{"compound": "Sc₂N", "space_group": "R3̄m", "method": "r²SCAN", "ΔE_f [eV per atom]": -1.42}
{"compound": "LiCd3Ti4Al4Ga4", "space_group": "Fmm2", "method": "r2SCAN-L", "remark": "doubtful: it includes the strain energy of another functional's geometry", "ΔE_f [eV per atom]": -0.24}